NaCl (space group Fm-3m), in tension along [111], other stresses relaxed; r2SCAN meta-GGA (remark: past the first instability in r2SCAN); d(Na–Cl) of the most stretched bond at tensile strain ε = 22.5%: 2.965 Å; d(Na–Cl) of the most stretched bond at tensile strain ε = 25%: 2.991 Å; d(Na–Cl) of the most stretched bond at tensile strain ε = 27.5%: 3.019 Å; d(Na–Cl) of the most stretched bond at tensile strain ε = 30%: 3.049 Å; d(Na–Cl) of the most stretched bond at tensile strain ε = 32.5%: 3.080 Å; d(Na–Cl) of the most stretched bond at tensile strain ε = 35%: 3.112 Å